Crystal; Symmetry; Case; Functional; Remark; net spin magnetization integrated over the cell [μB]; Highest spin magnetic moment among all atomic sites [μB]
Sc₂GeO₅; #15; neutral Sc vacancy (site 3 of 3), supercell of 48 atoms; optB88-vdW; -; 3; 0.621
CsY2F7; Cmmm; neutral F vacancy (site 2 of 3), 40-atom cell; DFT (LDA); -; 1; 0.526
In₄Se₃S; #160; Pb-on-In substitution (site 1 of 4), 1 in every 16 substituted; DFT (LDA); doubtful: the moment doesn't fit the electron count, so bands are partly filled on this k-mesh; 0.630; 0.198
hexagonal WSi₂; -; vanadium-on-Si substitution, 1 in every 18 substituted; vdW-DF-cx; doubtful: the moment doesn't fit the electron count, so bands are partly filled on this k-mesh; 0.831; 0.643